DFT results

CdZnO2 [I-42d], Ga substituting for Zn, 1 in 8 by HSE (remark: doubtful: it includes the strain energy of another functional's geometry) -> substitution energy E_sub -1.03 eV
SrAg2Zn [R-3m] by HSE (remark: doubtful: it includes the strain energy of another functional's geometry) -> formation enthalpy -0.20 eV/atom
Ga5AlN4P2 [P3], Ge incorporated on the N sublattice (next to 1 Al and 3 Ga), site fraction 1/12 by HSE -> calculated largest eigenvalue gap in the neighborhood of the Fermi level 0.606 eV, calculated energy of the lowest unoccupied state relative to the highest occupied state 0.606 eV, total spin moment ms of the cell 1 μ_B, largest on-site spin moment 0.200 μ_B
Mg3Ga2Si3N8 [P-4], Al incorporated on the Ga sublattice (site 1 of 2), site fraction 1/4 by HSE (remark: doubtful: it includes the strain energy of another functional's geometry) -> substitution energy E_sub -1.97 eV
PbCd2HgSe4 [I-42m] by DFT-LDA (remark: doubtful: it includes the strain energy of another functional's geometry) -> excess enthalpy over a mechanical mixture of I-42m PbCd3Se4 and I-42m PbHg3Se4 1.210 meV/atom
ZrB12(001) slab [Fm-3m], 11.0 Å thick layer by HSE -> E_vac − EF 5.28 eV
FeCo2Al3(110) slab [P4/mmm], 6.0 Å thick layer by GAM (remark: doubtful: it includes the strain energy of another functional's geometry) -> surface energy γ 2.58 J/m2
Cu2ZnBr4 [I-42m], (101) surface, 10.0 Å film by HSEsol -> electron affinity (EA) 3.47 eV